According to DFT (r2SCAN), Nb7Rh (space group R-3m) has a heat of formation of -0.16 eV/atom.
At the DFT (r2SCAN) level, SrY8Co4 (space group I4/m) shows a heat of formation of 0.08 eV/atom.
According to DFT (r2SCAN), SnIn2CdAs4 (space group I-42m) has a heat of formation of -0.29 eV/atom.
According to DFT (r2SCAN), Al2CoTa3C (space group Fd-3m) has a heat of formation of -0.60 eV/atom.
According to DFT (r2SCAN), ZrAmBa2O6 (space group P4/mmm) has a heat of formation of -3.30 eV/atom.
According to r2SCANh, calcium metaborate(I) has a heat of formation of -2.93 eV/atom. Experiment gives it a formation enthalpy of -2077 kJ/mol (298 K).
At the DFT-PBEsol level, VTi2 (space group I4/mmm) shows a heat of formation of 0.10 eV/atom.
According to DFT (r2SCAN), Zn4Fe3 (space group P63/m) has a heat of formation of 0.01 eV/atom.
According to DFT (r2SCAN), ScAl2 (space group I41/amd) has a heat of formation of -0.45 eV/atom. In experiments on ScAl2 (Fd-3m), the formation enthalpy is -141.6 kJ/mol (reaction calorimetry).
According to DFT (r2SCAN), Cu3BaGe2 (space group P6/mmm) has a heat of formation of -0.08 eV/atom.
According to r2SCAN+rVV10, potassium plumbate (K2PbO3) (space group Cmc21) has a heat of formation of -1.42 eV/atom.
According to r2SCAN+U, Sr2FeMoO6 (space group I4/m) has a heat of formation of -2.55 eV/atom.
At the DFT (r2SCAN) level, Sr3Cu2Si3 (space group Cmcm) shows a heat of formation of -0.40 eV/atom.
At the DFT (r2SCAN) level, Y5Ge2Sb2 (space group Cmce) shows a heat of formation of -1.15 eV/atom.
According to DFT (r2SCAN), Cu3Ni2Ba (space group P6/mmm) has a heat of formation of 0.08 eV/atom.
According to optB86b-vdW, zinc diphosphide (ZnP2) (space group P63/mmc) has a heat of formation of 0.09 eV/atom. As measured, ZnP2 (phase not stated) has a formation enthalpy of -24.3 kcal/mol (298 K).
According to DFT (r2SCAN), Hf4N3 (space group C2/m) has a heat of formation of -1.69 eV/atom.
According to r2SCAN+rVV10, BaAsF (space group Cmcm) has a heat of formation of -2.63 eV/atom.
According to r2SCAN+U, Cr2Sb2O11 (space group R-3m) has a heat of formation of -1.49 eV/atom.
At the DFT-PBEsol level, SnAgF6 (space group P-1) shows a heat of formation of -1.92 eV/atom.
At the rev-vdW-DF2 level, Al2ScCON (space group P3m1) shows a heat of formation of -1.58 eV/atom.
At the r2SCAN+rVV10 level, In3La7N2 (space group Cmmm) shows a heat of formation of -0.96 eV/atom.
According to PBE0, sodium indium tungstate (NaInW2O8) (space group P2/c) has a heat of formation of -2.08 eV/atom.
According to DFT (r2SCAN), Ag15Pd2Sr2 (space group R-3m) has a heat of formation of -0.13 eV/atom.
According to DFT (r2SCAN), iron diboride (FeB2) (space group Pnma) has a heat of formation of -0.14 eV/atom.
According to r2SCAN+rVV10, AlPrBa2Se5 (space group Cmc21) has a heat of formation of -2.00 eV/atom.
At the DFT-PBEsol level, Sr5Ge2Bi (space group I4/mcm) shows a heat of formation of -0.72 eV/atom.
According to rev-vdW-DF2, Bi3GeSe6 (space group R3) has a heat of formation of -0.23 eV/atom.
At the r2SCAN+rVV10 level, SnBaK2Te4 (space group I-42m) shows a heat of formation of -1.16 eV/atom.
At the DFT (r2SCAN) level, fcc Ca (space group Fm-3m) shows a heat of formation of 0.00 eV/atom.
According to r2SCAN+rVV10, Bi2CuSe3Cl (space group C2/m) has a heat of formation of -0.50 eV/atom.
According to hybrid DFT (HSE06), Ga2Si2O7 (space group P-1) has a heat of formation of -2.45 eV/atom.